Calculated properties

We ran r2SCAN+rVV10 on ThK2GeTe4 [No. 10] and found that its magnitude of the Ge quadrupole coupling constant is 13.2 MHz and its highest-frequency Ge NQR line is 2.19 MHz. We ran r2SCAN on Ir3Ca2As4 [No. 69] and found that its mean ε2 over 800–2500 nm (interband only, no Drude term) is 11.